Compound & Space group & Theory & Result \\
\hline
La3Si2O8Cl & C2/c & r2SCAN shifted to the HSE06 gap & static refractive index n(0) 1.81; ε∞ 3.28; index of refraction n for 589 nm light 1.83; birefringence Δn at long wavelengths 0.026; Δn at 589 nm 0.027; Vd 58 \\
Mg₂O₆SbV & R3 & DFT (r2SCAN) & formation energy per atom -2.43 eV per atom \\
Ba₂GePt₆Zn & C2/m & DFT (r2SCAN) & DOS at EF with SOC 0.25 per eV per atom \\
ordered Ba₀.₅Sr₁.₅Cu & C2/m & r2SCAN+rVV10 & elastic constant C44 11.2 GPa; elastic constant C55 8.5 GPa; elastic constant C66 10.2 GPa; elastic constant C15 4.3 GPa; elastic constant C25 -0.6 GPa; elastic constant C35 2.0 GPa \\
O₇Tc₂Y₂ & Fd3̄m & DFT (r2SCAN) & magnetic moment 0.00 μB per atom \\
CrFeMn₂ & P4/mmm & DFT (r2SCAN) & average interband dielectric loss factor ε″ over the 800–2500 nm band 27 \\
LaRhSn & Pnma & DFT (r2SCAN) & DOS at EF with SOC 0.29 per eV per atom \\
Cl₃FNp & C2/m & r2SCAN+rVV10 shifted to the HSE06 gap & index of refraction at 589 nm along a principal axis tilted 12° from a 1.92; index of refraction at 589 nm for light polarized 26° from the c-axis 1.95; refractive index at 589 nm for light polarized along b 2.01 \\